Computed values

When Li2VBeH6 (space group P-1) is calculated with DFT (r2SCAN), the largest site-resolved magnetic moment is 1.63 μB, the magnetization is 0.00 T and the ferromagnetic stabilization energy relative to the lowest competing magnetic order is -396.4 meV per magnetic atom.
When U2H2Te (space group I4/mmm) is calculated with DFT (PBE), the largest site-resolved magnetic moment is 1.11 μB, the magnetization is 0.49 T, the magnitude of the spin polarization at the Fermi level is 23 % and the ferromagnetic stabilization energy relative to the lowest competing magnetic order is 10 meV per magnetic atom.
We ran r2SCAN+U+rVV10 on Mn2GeO4 (space group Pbam) and found that its largest site-resolved magnetic moment is 4.17 μB, its magnetization is 0.00 T and its ferromagnetic stabilization energy relative to the lowest competing magnetic order is -79 meV per magnetic atom.
We ran DFT (r2SCAN) on BaOs2O6 (space group P-31m) and found that its largest site-resolved magnetic moment is 1.16 μB, its magnetization is 0.00 T and its ferromagnetic stabilization energy relative to the lowest competing magnetic order is -282 meV per magnetic atom.
When LuCoSi (space group P6_3mc) is calculated with DFT (r2SCAN), the largest site-resolved magnetic moment is 1.24 μB, the magnetization is 0.00 T, the magnitude of the spin polarization at the Fermi level is 0.0 % and the ferromagnetic stabilization energy relative to the lowest competing magnetic order is -59 meV per magnetic atom.
When manganese(II) metasilicate (space group Pnma) is calculated with r2SCAN+U, the largest site-resolved magnetic moment is 4.20 μB, the magnetization is 0.00 T and the ferromagnetic stabilization energy relative to the lowest competing magnetic order is -22 meV per magnetic atom.
When NaMg3CrO5 (space group C2/m) is calculated with r2SCAN+U, the largest site-resolved magnetic moment is 2.45 μB, the magnetization is 0.00 T and the ferromagnetic stabilization energy relative to the lowest competing magnetic order is -1 meV per magnetic atom.
When MnReI6 (space group P-31m) is calculated with r2SCAN+U+rVV10, the largest site-resolved magnetic moment is 4.53 μB and the magnetization is 0.00 T.